Calculated properties

crystal  method  average atomic basin volume of magnesium from Bader analysis [Å3]  average atomic basin volume of gallium from Bader analysis [Å3]  average atomic basin volume of oxygen from Bader analysis [Å3]
normal spinel magnesium gallate  DFT-r2SCAN  5.2  6.9  13.3